Simulation summary

DD-PBE0 on HSE06 geometries run on 4H-SiC in P63mc, Be on Si's site next to Mg on Si's site, 4H polytype, charge -1, spin 1/2, on the hexagonal site of Si and the hexagonal site of Si, about C1 symmetry, nucleus: C with 3 Si at 1.83 to 1.85 Å and 1 Mg at 2.12 Å, 3.38 Å from the atom with the most spin (remark: may be spin-contaminated) finished: carbon-13 contact hyperfine coupling = 17.6 MHz, axial component b of the carbon-13 hyperfine tensor (A∥ = a + 2b) = 13.7 MHz, Voronoi spin population of the atom = 0.139 electrons
HSE06 run on diamond (carbon), Be–vacancy pair, charge -1, spin 1/2, about Cs symmetry, nucleus: C with 4 C at 1.53 to 1.54 Å, 2.43 Å from the atom with the most spin, mean of 2 alike finished: carbon-13 contact hyperfine coupling = 26.8 MHz, axial component b of the carbon-13 hyperfine tensor (A∥ = a + 2b) = 4.20 MHz, Voronoi spin population of the atom = 0.032 electrons, s-orbital spin population in the atom's PAW sphere = 0.004 electrons, p contribution to the site's PAW-sphere spin magnetisation = 0.020 electrons